{"compound": "monoclinic AlGa3N3Sb", "space_group": "Pm", "method": "WC", "remark": "doubtful: it includes the strain energy of another functional's geometry", "formation energy per atom [eV atom⁻¹]": -0.3}
{"compound": "rhombohedral C2CaO6Sn", "space_group": "R-3", "method": "TM", "formation energy per atom [eV atom⁻¹]": -1.8}
{"compound": "cubic Hf3Pd", "space_group": "Pm-3n", "method": "SCAN+rVV10", "formation energy per atom [eV atom⁻¹]": -0.4}
{"compound": "monoclinic S2Se4TaTi2", "space_group": "Cm", "method": "DFT-r2SCAN", "remark": "doubtful: it includes the strain energy of another functional's geometry", "formation energy per atom [eV atom⁻¹]": -1.3}
{"compound": "cubic CoTaW2", "space_group": "Fm-3m", "method": "DFT-r2SCAN", "remark": "not the ground state", "formation energy per atom [eV atom⁻¹]": 0.3}
{"compound": "monoclinic Mg4Sb3SnSr4", "space_group": "Pm", "method": "DFT-HSE06", "remark": "doubtful: it includes the strain energy of another functional's geometry", "formation energy per atom [eV atom⁻¹]": -0.7}
{"compound": "monoclinic PtTe4V", "space_group": "P2/m", "method": "DFT (LDA)", "formation energy per atom [eV atom⁻¹]": -0.2}
{"compound": "orthorhombic AlSc2Si2", "space_group": "Immm", "method": "optB86b-vdW", "formation energy per atom [eV atom⁻¹]": -0.7}
{"compound": "Sc4Sb3Se", "space_group": "Cmmm", "method": "SCAN", "remark": "doubtful: it includes the strain energy of another functional's geometry", "formation energy per atom [eV atom⁻¹]": -1.2}
{"compound": "tetragonal Ga2Hf3", "space_group": "P4/mbm", "method": "MS1", "formation energy per atom [eV atom⁻¹]": -0.5}
{"compound": "tetragonal Ni4Si3Sr2", "space_group": "I-4m2", "method": "DFT-r2SCAN", "formation energy per atom [eV atom⁻¹]": -0.3}
{"compound": "orthorhombic Fe3Ga3HfIr3Ti2", "space_group": "Imm2", "method": "DFT-PBEsol", "formation energy per atom [eV atom⁻¹]": -0.6}